Calculated properties

| compound | symmetry | case | functional | remark | result |
|---|---|---|---|---|---|
| amorphous indium gallium zinc oxide with an atomic ratio of In:Ga:Zn = 2:1:2 | - | O atom (bonded to 2 In and 2 Zn at 2.04 to 2.13 Å), defect-free, quenched sample 5 | LAK on r2SCAN geometries | such values missed their lab check; a learned potential made the glass | quadrupole coupling C_Q of ¹⁷O -2.21 MHz |
| O penetration into stepped Rh(211) | - | the most weakly bound atom of an adsorbed layer of 9.9 O atoms/nm² (7 per cell), with the others left on the surface, from its most stable site on the surface to that up to 2.15 Å deep | BEEF-vdW + harmonic transition-state theory on rescaled rev-vdW-DF2 geometries and vibrations | not checked against measurements; rough, as the saddle is mainly a motion of other atoms; the saddle leads to a state with another adatom moved | log10 of the rate constant in s⁻¹ (200 °C) 0.4; log10 of the rate constant in s⁻¹ (300 °C) 2.6; log10 of the rate constant in s⁻¹ (400 °C) 4.2 |
| Si2N2O | - | knocked-on oxygen atom, sinoite structure, axes c < b < a, bonded to 2 Si, 200-atom cell at 0 K, kicked about 3° off the line of one of its bonds, towards that neighbour, 3° from pointing at a bonded neighbour, 84° from the c axis, on a line that passes 0.1 Å from the Si atom 1.6 Å ahead, one trajectory after a recoil of 51.4 eV | DFT (r2SCAN) | not checked against measurements; the pseudopotentials are a few % off in the closest collision | potential energy over the perfect crystal's (at the trajectory's highest frame) 40.14 eV |
| regular Si-Si bond with added H and NH2 near the interface of nitrided SiO2 on Si(001) | - | 1.2 Å into the Si from interface 1 | TASK | one site in one model; one charge is only metastable; a lower structure may be missing; the same calculation in HSE06 missed its lab check | transition level above valence band of Si (+2/+1) -0.01 eV; transition level above valence band of Si (+2/0) -0.58 eV; transition level above valence band of Si (+1/0) -1.15 eV |
| Si(111) with one F on each top Si atom | - | etch step (*Si)SiF3 + Br(g) → *Si• + SiBrF3(g) (Br• breaking the last Si-Si back bond; once the site has reacted with 2 F2), 1.15 nm² cell | HSE06-D3(BJ)//r2SCAN+rVV10 with a ωB97M-V cluster correction | r2SCAN+rVV10 missed its lab check on barriers; an adsorbed atom starts beneath the surface; its electronic state is in doubt; semilocal DFT tends to lower or remove radicals' barriers; without the halogen atom's spin-orbit coupling | transition-state energy (relative to the separated reactants) 0.39 eV |
| amorphous oxide of In and Ga in the atomic ratio 2:1 | - | In atom (bonded to 6 O; 3.75 Å from the defect) at an O vacancy (charge +2; the missing O was bonded to 2 In and 1 Ga; nearest metals Ga at 2.0 Å, In at 2.3 Å, In at 2.6 Å, Ga at 2.9 Å and Ga at 3.7 Å) | LAK on r2SCAN geometries | such values missed their lab check, which had only other elements; a learned potential made the glass | quadrupole coupling C_Q of ¹¹⁵In -226 MHz |
| Al2Au | Fm-3m | Au-site Si, rich limits set by the pure elements or spontaneous vacancies, ignoring other compounds | DFT (r2SCAN) | not checked against measurements | solution energy (Au-rich, Si from bulk Si) 1.39 eV; solution energy (Al-rich, Si from bulk Si) -0.07 eV |
| α-quartz SiO2 | P3_221 | O-site N next to Si-site Ga, in its lowest form at each charge | hybrid DFT (HSE06) | the supercell may bias an open shell's anisotropy; depends on the cell's size; its two charges lie on unlike sites or axes; not checked against measurements | transition level above the valence band top at a hydrostatic volume change of -1.5% (+1/0) 1.814 eV; transition level above the valence band top at a hydrostatic volume change of +1.5% (+1/0) 1.686 eV; transition level above the valence band top at -2% biaxial strain in the (001) plane (+1/0) 1.790 eV; transition level above the valence band top at +2% biaxial strain in the (001) plane (+1/0) 1.679 eV; transition level above the valence band top at -1% strain under uniaxial stress along [100] in the most favourable orientation (+1/0) 1.823 eV; transition level above the valence band top at +1% strain under uniaxial stress along [100] in the most favourable orientation (+1/0) 1.781 eV |
| zinc-blende GaAs | F-43m | O on As's site next to a vacancy of As, net spin 0 μB at charge 0 and 1 μB at charge -1 | DD-r2SCAN | one charge is never the lowest (negative U); the same atoms are lower as another defect | mass-weighted displacement ΔQ between the charge states (0/-1) 4.26 amu^½ Å; largest displacement of an atom between the charge states (0/-1) 0.43 Å |
| V2N | P-31m | Zr in solid solution, rich limits set by the pure elements or spontaneous vacancies, ignoring other compounds | RPBE on r2SCAN geometries | the same calculation in r2SCAN missed its lab check | equilibrium activation energy of diffusion by V vacancies, from its most stable site (V-rich) 4.74 eV; equilibrium activation energy of diffusion by V vacancies, from its most stable site (N-rich) 3.47 eV |
| amorphous In-Ga-Zn oxide (In:Ga:Zn = 10:1:1) | - | O atom (bonded to 3 In; 3.37 Å from the defect) at interstitial H (charge -1; as a hydroxyl; nearest metals In at 2.4 Å, In at 2.7 Å, In at 2.8 Å, Ga at 2.9 Å and In at 3.4 Å) | DFT (r2SCAN) | such values missed their lab check; a learned potential made the glass; the structure isn't a minimum in HSE06; it may ionize in a larger cell; metals trap two of the electrons, and in HSE06 such forms are almost never as stable as charge +1; includes a lasting rearrangement of the glass; the sign means little, as η is near 1 | quadrupole coupling C_Q of ¹⁷O 3.26 MHz; field-gradient asymmetry η 0.98 |
| hexagonal La2O3 | - | La-site Fe, net spin 7 μB at charge +2 and 6 μB at charge +1 | hybrid DFT (HSE06) | from an extrapolated curve; such values missed their lab check | relaxation energy (charge +2, from the geometry of charge +1) 1.04 eV |